[r2SCAN meta-GGA] tetragonal P42/nmc Hf₀.₅Zr₀.₅O₂ with Al substituting 6.25% of the cation sites and charge-compensating vacancies on 1.56% of the O sites, -3% biaxial strain relative to the polar phase's (001) plane, lowest-energy orientation for this phase, one Hf₁₅Zr₁₅Al₂O₆₃ SQS cell (remark: the same calculation in r2SCAN+rVV10 missed its lab check; the tetragonal cell is distorted, and is tetragonal only on average): energy relative to the polar orthorhombic Pca2_1 film = -22.7 meV per formula unit
[r²SCAN on r²SCAN+rVV10 geometries] HfO₂ (amorphous, 6.7 surface OH per nm²), surface O atom (bonded to 2 Hf, and to B of the adsorbate; 1.6 Å below the adsorbate-free surface's top heavy atom) beside intact adsorbed BCl3, at a coverage of 0.84/nm² (remark: one small patch, and a learned potential made the glass; a bond of the surface opens): ground-state partial charge on O from Bader analysis = -1.50 e, atoms-in-molecules (AIM) charge on O with the core vacancy present and its charge counted = -0.89 e
[r²SCAN-D4//ωB97X-D3(BJ)] gas-phase ion-pair formation e⁻ + Ir(C5Me5)(cod) → Ir(C5Me5)⁻ + cod⁺ + e⁻, cod: 1,5-cyclooctadiene (remark: not checked against measurements): thermochemical threshold Eth(0 K) = 12.45 eV
[optB88-vdW//rev-vdW-DF2] the reaction CO2* → CO* + O* on Si-terminated tetragonal MoSi2(112) precovered with 12.1 O per nm², 1.24 nm² cell (remark: the same calculation in rev-vdW-DF2 missed its lab check on clean surfaces' barriers; the layer has a lower arrangement that the search missed; the barrier may be too high, as the path starts above the reactants' lowest state; the surface itself rearranges; the layer rearranges into a higher form than its reference, and a lower one may exist; may include a further rebuilding of the surface): Ea,app (from the gas-phase reactant) = 0.48 eV
[harmonic transition-state theory on rev-vdW-DF2] the reaction 2 NH2* → NH3* + NH* on Mo/N-terminated β-Mo2N(001) (remark: this method missed its lab check on barriers; the barrier may be too low, as DFT didn't follow the whole path): log10 of the forward rate constant in s⁻¹ at 200 °C, per site at unit coverages = 6.8, log10 of the forward rate constant in s⁻¹ at 300 °C, per site at unit coverages = 7.9, log10 of the forward rate constant in s⁻¹ at 400 °C, per site at unit coverages = 8.6
[r²SCAN ΔSCF on r²SCAN+rVV10 geometries] α-cristobalite SiO2(101) with 4.9 single silanols per nm², O atom (in a molecule with no bond to the surface; bonded to C and Hf; accepting an H bond from O) of intact adsorbed Hf(MeCp)2Me(OMe), coverage 0.61 per nm² (remark: not checked against measurements): core-level O 1s binding-energy shift (relative to O bonded to C and Hf in gaseous Hf(MeCp)2Me(OMe)) = 0.38 eV, initial-state part of the O 1s shift (relative to O bonded to C and Hf in gaseous Hf(MeCp)2Me(OMe)) = 0.95 eV, final-state (screening) part of the O 1s shift (relative to O bonded to C and Hf in gaseous Hf(MeCp)2Me(OMe)) = -0.57 eV
[optB88-vdW//rev-vdW-DF2] the reaction Mo((CH3)3CN)(N(CH3)2)2* → Mo(N(CH3)2)2* + (CH3)3CN* on Mo(110) (remark: the same calculation in rev-vdW-DF2 missed its lab check; the saddle has no imaginary mode on a rigid slab): activation barrier relative to the adsorbed reactant = 0.73 eV
[LAK with a full core hole on r²SCAN geometries] amorphous In-Ga-Zn oxide (In:Ga:Zn = 10:1:1), O atom (neighbours In at 2.09 Å (which has 5 O), In at 2.13 Å (4 O), Zn at 2.17 Å (4 O), In at 2.39 Å (5 O); 1.39 Å from the defect) at an O vacancy (charge +2; the missing O was bonded to 4 In; nearest metals In at 2.1 Å, In at 2.4 Å, In at 2.6 Å, In at 2.6 Å and Zn at 3.4 Å), 1 eV broadening, energy scale calibrated to ZnO's measured peak (remark: not checked against measurements; a learned potential made the glass): X-ray absorption cross-section σ at O K-edge peak 1 of 3 = 1.27 Mb, O K-edge absorption cross section at the 2nd of 3 peaks = 0.63 Mb, O K-edge absorption cross section at the 3rd of 3 peaks = 0.35 Mb